Simulation summary

## Ge2Te3 (P-31m)
r²SCAN+D4 results
Γ_4ph/Γ_total of heat-carrying phonons at 300 K (r2SCAN, BTE): 6.0 %
phonon mean free path at 50% cumulative lattice thermal conductivity at 300 K (BTE, r2SCAN): 31.1 nm

## Li2Cd5O5 (Amm2), temperature: 300
r²SCAN results
Γ_4ph/Γ_total of heat-carrying phonons at 300 K (r2SCAN, BTE): 16.7 %
phonon mean free path at 50% cumulative lattice thermal conductivity at 300 K (BTE, r2SCAN): 11.1 nm

## Y2CTe (R-3m, no. 166), temperature: 300
r²SCAN results
Γ_4ph/Γ_total of heat-carrying phonons at 300 K (r2SCAN, BTE): 7.3 %
phonon mean free path at 50% cumulative lattice thermal conductivity at 300 K (BTE, r2SCAN): 16.3 nm

## Mg3MnTe4 (Pmm2), temperature: 300
r²SCAN results
Γ_4ph/Γ_total of heat-carrying phonons at 300 K (r2SCAN, BTE): 19.1 %
phonon mean free path at 50% cumulative lattice thermal conductivity at 300 K (BTE, r2SCAN): 191.6 nm
increase in κL from natural abundance to isotopically pure at 300 K in r2SCAN: 3.48 %

## TiMoN2 (P63/mmc, no. 194), temperature: 300, grain: 20
r²SCAN results
Γ_4ph/Γ_total of heat-carrying phonons at 300 K (r2SCAN, BTE): 10.5 %
phonon mean free path at 50% cumulative lattice thermal conductivity at 300 K (BTE, r2SCAN): 14.4 nm

## Hf3PtN (Pnma, no. 62), temperature: 300
r²SCAN results
Γ_4ph/Γ_total of heat-carrying phonons at 300 K (r2SCAN, BTE): 3.4 %
phonon mean free path at 50% cumulative lattice thermal conductivity at 300 K (BTE, r2SCAN): 30.0 nm

## BaMnTeO6 (P-31c, no. 163), temperature: 300
r²SCAN results
Γ_4ph/Γ_total of heat-carrying phonons at 300 K (r2SCAN, BTE): 5.6 %
phonon mean free path at 50% cumulative lattice thermal conductivity at 300 K (BTE, r2SCAN): 22.8 nm

## aluminium arsenite (R-3, no. 148)
r²SCAN+D4 results
Γ_4ph/Γ_total of heat-carrying phonons at 300 K (r2SCAN, BTE): 1.8 %
phonon mean free path at 50% cumulative lattice thermal conductivity at 300 K (BTE, r2SCAN): 175.4 nm
r2SCAN-BTE orientationally averaged lattice thermal conductivity at 300 K in the isotopically pure limit: 40.06 W m⁻¹ K⁻¹